Computed values

| crystal | space group | case | functional | remark | surface energy per unit area [J m-2] |
|---|---|---|---|---|---|
| Ag<sub>5</sub>Cu<sub>2</sub> (101) surface | I4/mmm | 11.3 Å thick film | rMS-RPBEl | doubtful: it includes the strain energy of another functional's geometry | 1.02 |